Computed values

| Crystal | System | Theory | Remark | Molecular adsorption energy (negative if bound) [eV] |
|---|---|---|---|---|
| bare c-TaN(100) (distorted) | MoO2Cl2 adsorbed on a full inhibitor layer of pyridine (bound by pyridine → C5H4N* + ½ H2; 5.2 per nm²), 1.54 nm² cell | r2SCAN+rVV10 | not checked against measurements; the adsorbed precursor is ionized, so this holds only at about one per cell; the ideal slab's distortion is peculiar to this cell; the reference layer relaxed to a lower form | -1.23 |
| clean (111) surface of copper | HfCl4 adsorbed on a full inhibitor layer of 1,3-diisopropylimidazol-2-ylidene (bound by IiPr → IiPr*; 1.3 per nm²), less one molecule per cell,, 1.48 nm² cell | r2SCAN+rVV10 | not checked against measurements | -1.58 |
| Si(100)-(2×1), with one NH2 and one H on each dimer, and every NH2 on the same side of the row | MoO2Cl2 adsorbed, 1.18 nm² cell | r2SCAN+rVV10 | not checked against measurements | -1.23 |
| clean (0001) surface of ruthenium | tris(acetylacetonato)ruthenium adsorbed on a full inhibitor layer of aniline (bound by aniline → C6H6N* + ½ H2; 1.9 per nm²), 1.57 nm² cell | optB88-vdW//r2SCAN+rVV10 | not checked against measurements; it binds more strongly between the inhibitors | -1.26 |
| bare W(110) | H2O adsorbed on a full inhibitor layer of benzenethiol (bound by PhSH → C6H5S* + ½ H2; 2.0 per nm²), 1.48 nm² cell | optB88-vdW//r2SCAN+rVV10 | r2SCAN+rVV10 missed its lab check on layers' densities and losses | -0.30 |
| β-Si3N4(0001) with 6.0 OH and 6.0 NH per nm², carrying the product of O-H* + Ru(EtCp)(NC4H4) → O-Ru(EtCp)* + pyrrole | H2 adsorbed, 1.50 nm² cell | optB88-vdW//r2SCAN+rVV10 | not checked against measurements; the slab has a lower form | -0.52 |
| clean (001) surface of C54-TiSi<sub>2</sub> | H2 adsorbed on a full inhibitor layer of butanethiol (bound by BuSH → C4H9S* + H*; 5.1 per nm²), 1.57 nm² cell | rev-vdW-DF2//r2SCAN+rVV10 | r2SCAN+rVV10 missed its lab check on layers' densities and losses; the slab has a lower form | -0.04 |
| Cu2O(100) with 5.6 bridging OH per nm² (a model of copper's native oxide), carrying the product of O-H* + CoCp2 → O-Co(C5H5)* + CpH | H2 adsorbed, 1.43 nm² cell | optB88-vdW//r2SCAN+rVV10 | not checked against measurements; a bond of the adsorbed molecule is much longer than in the gas; the precursor's own reaction is doubtful | -0.25 |
| bare TiN(100) | tricarbonyl(trimethylenemethane)ruthenium adsorbed on a full inhibitor layer of imidazole (bound by imidazole → C3H3N2* + ½ H2; 3.9 per nm²), less one molecule per cell,, 1.78 nm² cell | r2SCAN+rVV10 | not checked against measurements | -1.29 |
| methylated amorphous SiO2 (a model of SiOCH), with 2.8 Si-CH3 and 1.4 OH per nm² | TiI4 adsorbed on a full inhibitor layer of (dimethylamino)trimethylsilane (bound by SiMe3(NMe2) + H* → SiC3H9* + C2H7N; 0.7 per nm²), 1.45 nm² cell | rev-vdW-DF2//r2SCAN+rVV10 | not checked against measurements; one patch of a glass that a learned potential made; the slab may have a lower form | -0.56 |
| Mo(cht)(CO)<sub>3</sub>-dosed a-HfO<sub>2</sub>, 6.7 OH/nm², i.e. Mo(cht)(CO)<sub>3</sub> → Mo(cht)(CO)<sub>2</sub>* + CO | H2 adsorbed, 1.19 nm² cell | HSE06-D3(BJ)//r2SCAN+rVV10 | not checked against measurements; one patch of a glass that a learned potential made; the precursor's own reaction is doubtful; the reference surface relaxed to a lower form | -0.13 |
| amorphous-like RuO<sub>2</sub> layer on Ru(0001) with 3.8 surface OH per nm² (modelling Ru's native oxide) | bis(ethylcyclopentadienyl)ruthenium adsorbed on a full inhibitor layer of butanethiol (bound by BuSH + OH* → C4H9S* + H2O; 3.8 per nm²), 1.57 nm² cell | r2SCAN+rVV10 | not checked against measurements; one patch of a glass that a learned potential made | -0.73 |
| amorphous WO3 with 4.1 OH per nm² (a model of tungsten's native oxide), carrying the product of O-H* + Ru(EtCp)(dmpd) → O-Ru(EtCp)* + Hdmpd | H2 adsorbed, 1.46 nm² cell | HSE06-D3(BJ)//r2SCAN+rVV10 | not checked against measurements; one patch of a glass that a learned potential made; the precursor's own reaction is doubtful | -0.48 |
| Si0.5Ge0.5(100)-(2×1), with one H on each dimer atom | tricarbonyl(2,3-dimethylbutadiene)ruthenium adsorbed, 1.22 nm² cell | rev-vdW-DF2//r2SCAN+rVV10 | not checked against measurements; one random arrangement of the alloy | -0.51 |
| clean (110) surface of molybdenum | H2 adsorbed on a full inhibitor layer of C6H6 (bound by C6H6 → C6H5* + ½ H2; 2.6 per nm²), 1.54 nm² cell | rev-vdW-DF2//r2SCAN+rVV10 | r2SCAN+rVV10 missed its lab check on layers' densities and losses | -0.08 |
| hydroxylated m-ZrO<sub>2</sub>(-111) surface (4.5 bridging OH/nm²) | tricarbonyl(trimethylenemethane)ruthenium adsorbed on a full inhibitor layer of ethanol (bound by EtOH + OH* → C2H5O* + H2O; 4.5 per nm²), less one molecule per cell,, 1.33 nm² cell | ωB97M-V//r2SCAN+rVV10 | not checked against measurements | -0.91 |
| amorphous Si2N2O with 1.7 NH2, 3.4 OH and 3.4 NH per nm² | tricarbonyl(2,3-dimethylbutadiene)ruthenium adsorbed, 1.18 nm² cell | HSE06-D3(BJ)//r2SCAN+rVV10 | not checked against measurements; one patch of a glass that a learned potential made; the slab has a lower form | -0.88 |
| AlN(0001), with NH2 on three in four of the top Al atoms and NH3 on the rest, carrying the product of N-H* + MoO2(acac)2 → N-MoO(OH)(acac)2* | H2 adsorbed, 1.00 nm² cell | HSE06-D3(BJ)//r2SCAN+rVV10 | not checked against measurements; the polar slab has an unscreened field; the precursor's own reaction is doubtful; the reference surface relaxed to a lower form | -0.14 |
| adsorbate-free (111) surface of CoSi<sub>2</sub> whose outermost trilayer is Si-Co-Si | tetrakis(dimethylamido)hafnium adsorbed on a full inhibitor layer of butanethiol (bound by BuSH → C4H9S* + H*; 3.6 per nm²), 1.10 nm² cell | r2SCAN+rVV10 | not checked against measurements | -0.85 |
| OH-terminated amorphous Al<sub>2</sub>O<sub>3</sub> (7.2 OH nm⁻²) | MoOF4 adsorbed on a full inhibitor layer of acetic acid (bound by AcOH + OH* → C2H3O2* + H2O; 5.4 per nm²), 1.11 nm² cell | r2SCAN+rVV10 | not checked against measurements; one patch of a glass that a learned potential made; the reference layer relaxed to a lower form; the slab has a lower form | -1.20 |
| OH-terminated amorphous Ta<sub>2</sub>O<sub>5</sub> (4.7 OH nm⁻²) | dicarbonyl(methylcyclopentadienyl)(nitrosyl)molybdenum adsorbed, 1.27 nm² cell | ωB97M-V//r2SCAN+rVV10 | not checked against measurements; one patch of a glass that a learned potential made; the slab has a lower form | -1.48 |
| H/Ge(100)-(2×1) at one H per dimer atom | Mo(CO)6 adsorbed, 1.28 nm² cell | HSE06-D3(BJ)//r2SCAN+rVV10 | not checked against measurements | -0.59 |
| hydroxylated rutile SnO<sub>2</sub>(110) carrying 4.7 terminal OH per nm² and 4.7 bridging OH per nm² | MoO2Cl2 adsorbed on a full inhibitor layer of (dimethylamino)trimethylsilane (bound by SiMe3(NMe2) + H* → SiC3H9* + C2H7N; 2.3 per nm²), less one molecule per cell,, 1.29 nm² cell | r2SCAN+rVV10 | not checked against measurements; sensitive to the slab's thickness | -0.99 |
| OH-terminated amorphous InGaZnO<sub>4</sub> (6.9 OH nm⁻²) | tricarbonyl(trimethylenemethane)ruthenium adsorbed on a full inhibitor layer of aniline (bound by aniline + OH* → C6H6N* + H2O; 4.3 per nm²), less one molecule per cell,, 1.16 nm² cell | optB88-vdW//r2SCAN+rVV10 | not checked against measurements; one patch of a glass that a learned potential made; the slab has a lower form | -0.90 |